Formula & Theory & Remark & Push-out barrier for step descent, from the upper edge [eV] & Ehrlich–Schwoebel barrier for exchange (step-descent saddle energy minus terrace saddle energy) [eV] \\
\hline
a single Au adatom at an A step (with a square microfacet) of Zn(0001) & PBEsol & the same calculation in r2SCAN+rVV10 missed its lab check on barriers; probably depends on the cell's size & 0.017 & -0.173 \\
adsorbed Nb monomer at a type-B step (triangular microfacet) on Ti(0001) & RPBE & the same calculation in r2SCAN+rVV10 missed its lab check on barriers; the adatom is metastable, as it's lower once it enters or rearranges the surface; the program warned about an electronic state & 0.201 & 0.109 \\